Simulation summary

| formula | space group | case | method | remark | result |
|---|---|---|---|---|---|
| Ge3Rh5 | Cmmm | - | optB88-vdW | - | near-Fermi-level density of states (DOS, window half-width ≈ 0.2 eV) 0.422 states/eV per atom |
| CrGaMn2 | Fm-3m | biaxially strained by +2.4% in the (001) plane | r²SCAN+SOC | doubtful: the run may have ended in a false, metastable or unconverged electronic or spin state | near-Fermi-level density of states (DOS, window half-width ≈ 0.2 eV) 0.858 states/eV per atom; maximum site-projected spin moment 3.818 μ_B; highest atom-resolved orbital moment mL in absolute value 0.020 μ_B |
| OY3Zr | Pm-3m | - | r2SCAN meta-GGA | - | near-Fermi-level density of states (DOS, window half-width ≈ 0.2 eV) 1.220 states/eV per atom; polycrystalline shear modulus in the Voigt-Reuss-Hill approximation 30.46 GPa; VRH-averaged elastic modulus E 80.70 GPa; stiffness matrix element C11 92.86 GPa; stiffness matrix element C12 68.68 GPa; stiffness matrix element C44 55.50 GPa |
| Ba2CaSr | Cmmm | - | r2SCAN meta-GGA | - | near-Fermi-level density of states (DOS, window half-width ≈ 0.2 eV) 1.213 states/eV per atom; unscreened plasma energy averaged over polarisation directions 2.291 eV; ρ0λ averaged over transport directions 33.72 10⁻¹⁶ Ω m² |
| CaGe2Y | Amm2 | - | TPSS | - | near-Fermi-level density of states (DOS, window half-width ≈ 0.2 eV) 0.557 states/eV per atom; ⟨vF⟩ 3.722 10⁵ m/s |
| Ag2SeTe2 | C2/m | shear strain of +3.6% between the [100] and [010] directions | GGA-PBEsol | - | near-Fermi-level density of states (DOS, window half-width ≈ 0.2 eV) 0.545 states/eV per atom; elastic strain energy 0.107 meV atom⁻¹; shear stress 0.058 GPa |
| Si2CGe | P-4m2 | - | r²SCAN+D3(BJ)-ATM | - | near-Fermi-level density of states (DOS, window half-width ≈ 0.2 eV) 0.126 states/eV per atom |
| CmCo2 | Fd-3m | in the CmPt2 lattice | GGA-PBEsol | - | near-Fermi-level density of states (DOS, window half-width ≈ 0.2 eV) 1.535 states/eV per atom; degree of spin polarisation around EF -73.99 %; maximum site-projected spin moment 6.503 μ_B |